Simulation summary

Calculations on the band of the Si-O stretch of OH bonded to Si (mixed with the motion of the slab's own bonds; 2 modes per cell) at the reacting site before the step O-HfI3* + H2S → O-HfI2(SH)* + HI (earlier: HfI4 binds at O-H and loses I as HI) on α-cristobalite SiO2(101) surface with 4.9 single silanol groups per nm² (1.6 nm² cell) with GGA-PBEsol (remark: not checked against measurements; rough, from few k-points) yield an infrared intensity (per cell, summed over both in-plane directions) of 210 km/mol. Calculations on the band of the symmetric Si-H stretch of SiH3 bonded to Si (one mode per cell) at the reacting site after the step Si2H6(g) → Si2H5* + H* (at the two atoms of one dimer (bare Si and bare Si)) on otherwise hydrogen-saturated 2×1 silicon (001) surface (2.4 nm² cell) with r²SCAN+rVV10 (remark: not checked against measurements; the product may have lower forms) yield an infrared intensity (per cell, field normal to the surface) of 0.4 km/mol.